Ru(CH₃CH(CH₂)CH₃)F₄* → RuF₄* + CH₃CH(CH₂)CH₃* on the Al/Ru-terminated RuAl(110) surface
functional: r²SCAN+rVV10//rev-vdW-DF2
remark: the same calculation in rev-vdW-DF2 missed its lab check; the slab's lower magnetic state isn't used
energy barrier for the surface reaction from the adsorbed initial state: 1.57 eV

amorphous multicomponent oxide with In, Ga and Zn cations in a mole ratio of 1:1:4, O atom (bonded to 1 In and 3 Zn; 3.39 Å from the defect) at an O vacancy with one H 3.4 Å away (charge -1; as H on metal; the missing O was bonded to 1 Ga and 2 Zn; the metals nearest to the vacant site are Zn at 1.6 Å, Zn at 1.7 Å, Zn at 2.1 Å, Zn at 2.2 Å and Zn at 3.3 Å)
functional: HSE06 on r²SCAN geometries
remark: such values missed their lab check; a learned potential made the glass; it may ionize in a larger cell; metals trap two of the electrons, and in HSE06 such forms are almost never as stable as charge +1; includes a lasting rearrangement of the glass
oxygen-17 quadrupolar coupling C_Q: -3.26 MHz

gaseous Hf(SH)2, name: bis(sulfanyl)hafnium
functional: binary-encounter-Bethe (BEB) theory on G0W0 levels//ωB97X-D3(BJ)
remark: not checked against measurements
total ionization cross section at an incident electron energy of 50 eV: 14.4 Å²
total ionization cross section at an incident electron energy of 70 eV: 14.2 Å²
total ionization cross section at an incident electron energy of 100 eV: 13.1 Å²
total ionization cross section at an incident electron energy of 200 eV: 9.69 Å²
total ionization cross section at an incident electron energy of 500 eV: 5.40 Å²
total ionization cross section at an incident electron energy of 1000 eV: 3.20 Å²

rearranged form of fluorinated β-Ga2O3(010), with terminal F and bridging F, recoil ejection of O from the surface, kick along the outward normal to the O atom, which has 3 O-Ga bonds to the surface and lies 1.75 Å below the highest atom, 1.37 nm² cell at 0 K, one trajectory after a recoil of 9.664 eV
functional: r²SCAN molecular dynamics
spin moment inside the atomic spheres of the oxygen at 74.83 fs: 1.55 μ_B
spin moment inside the atomic spheres of the oxygen at 95.83 fs: 1.57 μ_B